Calculations on a neutral nickel-on-copper antisite (next to 12 Cu) in Cu3Ni [P4/mmm, #123] (32-atom simulation cell) with BEEF-vdW yield a near-Fermi-level density of states (DOS, window half-width ≈ 0.4 eV) of 0.781 states/eV per atom. Calculations on Al2AgNi3Ti6 [I4mm, #107] with GAM (remark: doubtful: it includes the strain energy of another functional's geometry) yield a mixing energy relative to Ti3Ni2Al and Ti3Ag2Al in the P4/mmm structure of 46.60 meV atom⁻¹. With DD-r²SCANH, we obtain for cobalt replacing beryllium in wurtzite BeO [P63mc, #186] (1/36 substitution) a calculated gap between the highest occupied and lowest unoccupied levels of 8.536 eV, a net μ_spin per cell of 3 Bohr magnetons and a largest atomic spin magnetic moment of 2.694 Bohr magnetons. With DFT-HSE06, we obtain for La6C2BiSb [Fm-3m, #225] a polycrystalline transverse sound velocity of 2.485 km/s and a Debye temperature from elastic constants of 269.7 K. With DFT (LDA), we obtain for IrSn2Pb2 [Pnc2] (remark: doubtful: it includes the strain energy of another functional's geometry) a mixing energy relative to IrSn4 and IrPb4 in the P4/nbm structure of 13.68 meV atom⁻¹. Calculations on ordered In0.2Al0.8P [I-4, #82] with PET-OMat-S (machine-learned potential) (remark: without LO-TO splitting) yield an ω_max(Γ) of 426 cm-1. With DFT-HSE06, we obtain for the (010) surface of Cu2TeSe3 [Cc] (11.4 Å film) an ionization potential (IP) of 5.23 eV. With DFT-r2SCAN, we obtain for In2SbAsS6Se2 [P1, #1] a calculated band gap Eg of 2.03 eV. With PET-OMAD-S+D3(BJ) (machine-learned potential), we obtain for arsenic replacing germanium (site 3 of 5) in ordered Sn0.375Ge0.3125Si0.3125 [P3m1, #156] (1/15 substitution) an energy of substitution of 0.07 eV. With DFT (LDA), we obtain for a neutral aluminum-on-antimony antisite (site 3 of 3) in Al5InAs3Sb3 [P3m1, #156] (36-atom cell, chemical potentials of the pure elements) (remark: doubtful: it includes the strain energy of another functional's geometry) an E_form of 2.42 eV. With r²SCAN+rVV10, we obtain for TiZrN (010) [C2/m, #12] (thickness t = 9.5 Å) a specific surface energy of 2.56 J m⁻². Calculations on Cu5Pt2 (001) [C2/c, #15] (thickness t = 13.6 Å) with DFT-r2SCAN yield a near-Fermi-level density of states (DOS, window half-width ≈ 0.2 eV) of 0.375 states/eV per atom.